Compound  Symmetry  Theory  Result
Bi₂WO₁₀Te₂  #15  r2SCAN  r2SCAN band gap before spin-orbit correction 3.14 eV
Er2Fe17C3  R-3m  r2SCAN  formation energy from the elements -0.07 eV/atom